a bilayer of α-In2Se3-type Al2Se3 (fourfold side down) in AbBcA CbBaC stacking, sites lettered from the bottom, anions in capitals / r2SCAN+rVV10 (remark: not checked against measurements; rough, as the gap is nearly or fully closed) / energy relative to AbBcA BaAcB stacking 2.01 meV per unit cell / electrostatic potential step (vacuum above minus below) -3815.5 mV / electron transfer from the lower layer to the upper -1.63 ×10¹² cm⁻²